When wurtzite GaN with Sr on 12.5% of the cation sites and Ti on 12.5% of the cation sites (stress-free, one quasi-random Ga36Sr6Ti6N48 cell, lowest unconstrained path found for polarization reversal in 48 formula units) is calculated with r2SCAN+rVV10 (remark: not checked against measurements), the ferroelectric switching barrier is 80.0 meV per formula unit.

When w-GaN:Y with Y at 16.7% of cation sites (-2% biaxially strained (0001) film, disorder represented by a single Ga40Y8N48 SQS, concerted polarization flip through the flat-layered hexagonal structure) is calculated with HSE06 on r2SCAN+rVV10 geometries (remark: not checked against measurements), the ferroelectric switching barrier is 514.3 meV per formula unit.

We ran r2SCAN+rVV10 on the reaction HfCp(NMe2)3 → Hf(C5H5)(NMe2)2* + NMe2* (HfCp(NMe2)3 = (cyclopentadienyl)tris(dimethylamido)hafnium) on a-TiO2 with an OH site density of 4.1 sites/nm² (1.46 nm² supercell) (remark: one patch of a glass that a learned potential made) and found that its Bader charge of the reacting Ti atom at the transition state is 2.34 e, its Bader charge of the reacting O atom at the transition state is -1.25 e, its Bader charge of the reacting Hf atom at the transition state is 2.39 e and its Bader charge of the reacting N atom at the transition state is -1.19 e.

When a parallel bilayer of boron phosphide on WS2 with its upper layer shifted 5/12 of the cell's long diagonal from AbA Ab stacking (sites lettered from the bottom, anions in capitals, strained to a common lattice, AbA Bc is at 1/3) is calculated with r2SCAN+rVV10 (remark: not checked against measurements), the energy relative to AbA Bc stacking is 9.04 meV per unit cell, the spacing of the atomic planes bounding the van der Waals gap is 3.441 Å and the electrostatic potential offset between vacuum plateaus (top minus bottom) is 133.4 mV.

We ran r²SCAN on the H-Y pair (H(i)–Y(Hf)) in baddeleyite-type hafnium oxide (defect charge of 0) and found that its Bader charge of one O atom 1.1 Å from the defect center is -1.37 e, its Bader charge of one O atom 2.1 Å from the defect center is -1.31 e, its Bader charge of one O atom 2.2 Å from the defect center is -1.36 e, its Bader charge of one O atom 2.3 Å from the defect center is -1.37 e, its Bader charge of one O atom 2.7 Å from the defect center is -1.32 e and its Bader charge of one Hf atom 2.8 Å from the defect center is 2.64 e.

When an isolated C⁰–Mn⁰ atom pair (collision: head-on, energy: CM frame, electronic state: lowest found) is calculated with scalar-relativistic ωB97M-V (remark: not checked against measurements), the minimum approach distance at an energy of 1000 eV is 0.3328 Å and the minimum approach distance at an energy of 3000 eV is 0.2055 Å.

When Ti(i) diffusion in Ge (germanium) (path: the lowest for long-range travel, charge +1) is calculated with GGA-PBEsol (remark: the same calculation in r2SCAN missed its lab check), the activation volume for migration (positive when the barrier increases with pressure) is 14.8 Å³, the strain derivative of the migration barrier for biaxial strain in the (001) plane (tensile positive), minimum over orientations is -73 meV/%, the rate of change of the diffusion barrier with equibiaxial tensile strain in the (001) plane, highest value over orientations is -73 meV/%, the minimum strain derivative of the migration barrier over orientations, uniaxial stress along [110] (tensile strain positive) is -42 meV/% and the maximum strain derivative of the migration barrier over orientations, uniaxial stress along [110] (tensile strain positive) is -28 meV/%.

When F at a vacancy trap site in cubic Cu (copper) (Fm-3m, cubic) (F adjacent to 12 Cu, relative to the vacancy-free host and F2 gas) is calculated with PBEsol on rescaled r2SCAN geometries (remark: not checked against measurements; it has a very soft mode at the vacancy, so its vibrations are rough), the ΔE_sol (with r2SCAN ZPE correction) is -0.38 eV.

We ran B2GP-PLYP-D3(BJ)//ωB97X-D3(BJ) on gaseous Ir(thd) (name: (2,2,6,6-tetramethyl-3,5-heptanedionato)iridium) (remark: not checked against measurements) and found that its ionization energy without geometry relaxation is 6.79 eV and its adiabatic IP is 6.76 eV.

We ran HSE06 on r2SCAN+rVV10 geometries on the P21/c monoclinic phase of Hf0.5Zr0.5O2 with Y dopants on 12.5% of cation sites and Nb co-dopants on 12.5% (zero pressure, one Hf12Zr12Y4Nb4O64 SQS) (remark: not checked against measurements) and found that its computed band-gap energy (counting any defect levels) is 4.38 eV.

We ran HSE06 on r2SCAN geometries on an O atom (bonded to 1 In, 1 Ga and 2 Zn; 3.28 Å from the defect) at an O vacancy (charge +2; the missing O was bonded to 1 Ga and 2 Zn; nearest metals Zn at 2.6 Å, Zn at 2.8 Å, Zn at 2.9 Å, Ga at 2.9 Å and Ga at 3.5 Å) in amorphous form of InGaZnO4 (remark: such values missed their lab check; a learned potential made the glass) and found that its C_Q(¹⁷O) is 1.07 MHz.

When the reaction CH3CCHN(CH3)CH3* → CH3CCN(CH3)CH3* + H* on Al/Ni-terminated NiAl(110) is calculated with RPBE//rev-vdW-DF2, the E_a from the adsorbed reactant is 0.69 eV.

When t-phase HfO2 (P42/nmc) with 12.5% Sm (cation-site basis) and 3.12% compensating O vacancies (O-site basis) (zero pressure, one Hf28Sm4O62 SQS) is calculated with r2SCAN+rVV10 (remark: not checked against measurements; the tetragonal cell is distorted, and is tetragonal only on average; nearer to cubic than to tetragonal), the mean high-frequency relative permittivity is 4.68.

When Mn at the (10-13)[1-210] symmetric tilt boundary in hexagonal close-packed Ru (replacing Ru, 2.25 solute atoms per nm²) is calculated with LDA + Landauer transport (remark: the same calculation in r2SCAN missed its lab check on pure metals' clean boundaries; the functionals differ widely on the added resistance; what a magnetic solute adds depends strongly on the functional; may not be converged), the solute-induced increase in specific grain boundary resistance is 0.029 fΩ m², the specific resistance is 0.348 fΩ m², the 1 − T̄ (T̄ = mean electron transmission probability) is 37.9 % and the ballistic Landauer conductance per unit area is 1.090 ×10¹⁵ S/m².

When the reaction cyclo[CH2CH2CH2CHCH]* → cyclo[CH2CH2CHCHCH]* + H* on Si-terminated hexagonal MoSi2(10-11) is calculated with rev-vdW-DF2 (remark: a much lower path may exist), the d(C–H) at the transition state for the bond being cleaved is 1.40 Å, the imaginary frequency of the transition state (magnitude, rigid slab) is 798 cm⁻¹, the q_ads(TS), net Bader charge is -0.58 e and the ZPE(TS) − ZPE(reactant state) is -0.19 eV.

We ran RPBE + transition-state theory with a kT/h prefactor on an Si2N• center near the Si2N2O/Si(001) interface (4.6 Å into the amorphous Si2N2O from interface 1, total charge 0, reaction: N• + H2 → N-H + H) (remark: one path at one site in one model; not checked against measurements) and found that its base-10 logarithm of the reverse rate constant (s⁻¹) including zero-point energy at 125 °C is 10.0 and its base-10 logarithm of the reverse rate constant (s⁻¹) including zero-point energy at 400 °C is 11.4.

We ran B3LYP-D4/C-PCM with no outer waters on aqueous [TaO(C2H4NO2)2(OH)(H2O)] (distorted pentagonal bipyramidal, singlet, ligand bound by 2 amine N and 2 carboxyl O; ligand, in any protonation state: glycinate) and found that its bond distance d(O–H) for the H with the most positive atomic charge is 0.971 Å, its ZPE correction is 479.5 kJ/mol and its number of atoms coordinated to Ta is 7.

When cyclo[C(CC)CCHCHCH](ads) on CoAl(110), Al/Co-terminated is calculated with rev-vdW-DF2, the shortest C–Co bond length between adsorbate and surface is 1.86 Å, the shortest C–Al bond length between adsorbate and surface is 2.12 Å and the maximum C-C bond length within the adsorbate is 1.47 Å.

When CpH adsorbed on bare CoSi2(111), ending in a Si-Co-Si trilayer (associative (non-dissociative) adsorption at 0.91 nm⁻²) is calculated with vdW-DF2 (remark: not checked against measurements; the slab relaxes otherwise than in r2SCAN+rVV10; may include a relaxation of the slab itself), the adsorption energy (negative if bound) is -0.46 eV.

When an H atom (neighbours Ga at 1.69 Å (which has 4 O), In at 1.98 Å (5 O); nearest O at 2.54 and 2.57 Å) at an O vacancy holding one H (charge +1; as H on metal; the missing O was bonded to 1 In and 3 Ga; nearest metals Ga at 2.0 Å, In at 2.3 Å, Ga at 2.4 Å, Ga at 2.9 Å and In at 3.6 Å) in amorphous indium gallium oxide with an atomic In:Ga ratio of 1:5 is calculated with HSE06 on r2SCAN geometries (remark: such values missed their lab check, which had only other elements; a learned potential made the glass), the ²H C_Q is 0.081 MHz and the electric field gradient asymmetry parameter is 0.03.

When the reaction Cu(hfac)2* → Cu(hfac)* + hfac* on Al-terminated θ-CuAl2(001) precovered with 15.9 Al per nm² (1.83 nm² cell, hfac: hexafluoroacetylacetonate) is calculated with r2SCAN+rVV10//rev-vdW-DF2 (remark: the same calculation in rev-vdW-DF2 missed its lab check on clean surfaces' barriers; it binds differently on the clean surface), the transition-state energy relative to that on the clean surface, both referenced to the gas phase is 1.36 eV.

We ran HSE on hexagonal Ni7Lu3B2 (P6_3/mmc, hexagonal) (geometry optimized at the r²SCAN level) and found that its ballistic conductance per unit area across the (0001) plane is 0.504 ×10¹⁵ S/m², its ballistic conductance per unit area across the (10-10) plane is 0.301 ×10¹⁵ S/m², its ballistic conductance per unit area across the (11-20) plane is 0.304 ×10¹⁵ S/m² and its ballistic conductance per unit area across the (10-11) plane is 0.333 ×10¹⁵ S/m².

When an O vacancy in amorphous In-Zn oxide (In:Zn = 5:1) (174-atom sample no. 5) is calculated with HSE06 (relaxed in HSE06) + transition-state theory with r2SCAN prefactors (remark: a learned potential made the glass; not checked against measurements; corrected for the glass's own relaxation), the log D (base 10, D in cm²/s) for the +2 charge state at 100 °C is -15.1, the log D (base 10, D in cm²/s) for the +2 charge state at 200 °C is -12.3, the log D (base 10, D in cm²/s) for the +2 charge state at 300 °C is -10.5 and the log D (base 10, D in cm²/s) for the +2 charge state at 400 °C is -9.3.

When gaseous [(ZnF2)2]⁺ (doublet, rearranged, cation of: zinc difluoride dimer) is calculated with ωB97X-D3(BJ), the zero point energy (ZPE) is 0.203 eV and the highest harmonic frequency ω_max is 751 cm⁻¹.

We ran optB88-vdW//rev-vdW-DF2 on CCCCC* on Al/Ir-terminated IrAl(110) (remark: the same calculation in rev-vdW-DF2 missed its lab check) and found that its E_f (vs. CH4(g), H2(g)) is 9.77 eV.

When Mo migration by the interstitial mechanism in ZrN (Fm-3m) is calculated with HSE06 on r2SCAN geometries (remark: not checked against measurements; a hybrid on so coarse a k-mesh is unreliable in a metal), the migration barrier in all three dimensions is 1.58 eV.

When substitutional Cu (CuC) in diamond (carbon) (charge -2, spin 1/2, about Cs symmetry, nucleus: C with 3 C at 1.48 to 1.50 Å and 1 Cu at 1.78 Å, 1.78 Å from the atom with the most spin, mean of 2 alike) is calculated with r2SCAN on HSE06 geometries (remark: in a test radical the isotropic part was over 25% off the all-electron value), the ¹³C Fermi contact term a is 7.68 MHz and the dipolar part of the ¹³C hyperfine interaction, (A∥ − A_iso)/2 is 7.87 MHz.

We ran LAK + Boltzmann transport with a constant mean free path on L10 HgPt (geometry optimized at the r²SCAN level) (remark: not checked against measurements) and found that its three-axis-averaged transverse orbital Δρ/ρ(0) at Bℓ = 100 T nm (ℓ the mean free path) is 0.41 %, its three-axis-averaged transverse orbital Δρ/ρ(0) at Bℓ = 1000 T nm (ℓ the mean free path) is 15 %, its ordinary (orbital) longitudinal magnetoresistance averaged over three axes at a field–mean-free-path product of 100 T nm is 0.099 % and its ordinary (orbital) longitudinal magnetoresistance averaged over three axes at a field–mean-free-path product of 1000 T nm is 1.9 %.

When an O vacancy with added F near the interface of Al2O3 on Al0.25Ga0.75N(0001) (0.8 Å from the Ga-face Al0.25Ga0.75N (0001) interface (interface 1) into the amorphous Al2O3) is calculated with HSE (remark: one site in one model; not checked against measurements), the binding energy (positive if bound) relative to interstitial F 5.2 Å into the amorphous Al2O3 (Fermi level at the CBM of Al0.25Ga0.75N) is -0.45 eV.

When Pca2₁ ZrO2 with 6.25% Al on cation sites, compensated by vacancies on 1.56% of O sites ((001) film with ε_xx = ε_yy = -1% in the film plane, one Zr30Al2O63 SQS supercell, all polar units switched together via the tetragonal phase) is calculated with r²SCAN (remark: the same calculation in r2SCAN+rVV10 missed its lab check; real films switch at far lower fields), the intrinsic switching field from the maximum slope of the energy path, forward is 9.2 MV/cm and the backward intrinsic coercive field (maximum-slope estimate from the switching path) is 5.0 MV/cm.

We ran HSE06 ΔSCF on r2SCAN+rVV10 geometries on an In atom (bonded to 3 C, and to O of the surface) of intact adsorbed InMe3 on OH/H-terminated Si(100)-(2×1) (one of each per dimer, all OH on the same side of the dimer row) (adsorbate coverage of 0.85 per nm²) (remark: its lab check passed, but had no case like this; its calibration, in a metal, may not carry over) and found that its In 3d5/2 core ionization energy (relative to the vacuum level of the surface with no adsorbate, calibrated using one experimental peak) is 448.42 eV.

We ran r2SCAN+rVV10 on a single Mo adatom on Ta(110) with Bi in a quarter of its top layer (remark: this method missed its lab check on metal adatoms; the added element's arrangement is assumed; one such structure, met by chance) and found that its adsorption energy of the atom from vacuum, after it has incorporated into or reconstructed the surface is -6.867 eV.